| crystal | symmetry | system | theory | remark | result |
|---|---|---|---|---|---|
| CrAl$_{8}$ | I4/mmm | - | optB86b-vdW | - | density of states within about 0.2 eV of the Fermi energy 0.535 states/eV per atom; spin polarization P close to the Fermi level -2.28 %; maximum local spin moment 2.192 μB |
| PuF3 | P63/mmc | - | r2SCAN | - | maximum local spin moment 4.992 μB |
| Pd$_{6}$AlSb | Amm2 | - | optB88-vdW | - | density of states within about 0.4 eV of the Fermi energy 0.460 states/eV per atom |
| Ti$_{2}$CN | P3m1 | - | LDA | doubtful: it includes the strain energy of another functional's geometry | configurational energy relative to the ordered P-3m1 structure containing 33% unlike pairs 7.433 meV per atom |
| GdNb$_{2}$Al$_{4}$ | I4/mmm | - | PBEsol+U | - | net magnetic moment μ 1.05 μ_B/atom |
| HfZrNi$_{8}$As$_{4}$ | Cmmm | biaxially strained by -1% in the (100) plane | r2SCAN | - | density of states within about 0.4 eV of the Fermi energy 0.691 states/eV per atom; elastic strain energy 2.563 meV per atom; ⟨σ$_{∥}$⟩ (tension positive) -3.031 GPa |
| Mg3STe2 | Imm2 | - | r2SCAN | - | transverse sound velocity v$_{t}$ of the polycrystalline aggregate 2.180 km/s; θ$_{D}$^el 235.7 K |
| HfTiS3Se | Pm | - | r²SCAN+rVV10 | doubtful: it includes the strain energy of another functional's geometry | formation energy -1.64 eV/atom |
| RePd5Pb | P4/mmm | - | PET-OMat-S (machine-learned potential) | - | bulk modulus B$_{0}$ 127 GPa |
| Zr$_{2}$FeIn | P4/mmm | - | HSE06 | doubtful: it includes the strain energy of another functional's geometry | formation energy -0.15 eV/atom |
| C$_{14}$H$_{4}$Se$_{12}$ | P-1 | - | PBEsol+D3(BJ) | - | theoretical minimum direct band gap 0.909 eV |
| Ag$_{5}$Sn | R32 | - | LDA | - | theoretical band gap 0.00 eV |
| Pt$_{3}$Ni$_{3}$Cd$_{2}$ | Pmmm | - | PBEsol | - | polycrystalline P-wave velocity 4.416 km/s; transverse sound velocity v$_{t}$ of the polycrystalline aggregate 2.118 km/s; θ$_{D}$^el 292.8 K |
| ZrTiSi4 | P-1 | - | HSE06 | - | density of states within about 0.4 eV of the Fermi energy 0.203 states/eV per atom |
| TaRuCoCu | Pmmm | - | MACE-MPA-0 (machine-learned potential) | without LO-TO splitting | highest phonon wavenumber at q = 0 (without LO–TO splitting) 241 1/cm |
| CoNi$_{2}$Ge$_{4}$ | C2/m | - | MACE-MPA-0 (machine-learned potential) | - | lowest optical phonon frequency at Γ (imaginary shown as negative) 84.69 1/cm |
| Ba$_{3}$SrPd$_{4}$Te$_{4}$ | C2 | biaxially strained by +1.5% in the (010) plane | HSE06 | - | theoretical minimum direct band gap 0.686 eV |
| tricopper antimonide (Cu$_{3}$Sb) | P6$_{3}$/mmc | - | PBEsol | - | density of states within about 0.2 eV of the Fermi energy 0.251 states/eV per atom |
| cubic RbK₂P | Pm3̄m | - | HSE12s | - | theoretical band gap 0.00 eV |
| Ba$_{3}$SnO$_{5}$ | P-43m | constrained to the Ba$_{3}$GeO$_{5}$ lattice | HSE06 | - | theoretical band gap 2.70 eV |
| Ta3Ni2 | I4/mmm | - | r²SCAN+rVV10 | - | density of states within about 0.2 eV of the Fermi energy 0.694 states/eV per atom |
| NiPt2Cu3 | Pmmm | - | HSEsol | - | density of states within about 0.2 eV of the Fermi energy 0.325 states/eV per atom; spin polarization P close to the Fermi level -30.57 %; maximum local spin moment 1.262 μB |
| TaW$_{2}$Re$_{4}$ | I4mm | - | PBEsol | - | formation energy 0.07 eV/atom |
| TaMo$_{3}$Ir$_{2}$Co$_{2}$ | Fmm2 | - | PET-OMat-S (machine-learned potential) | - | bulk modulus B$_{0}$ 256 GPa |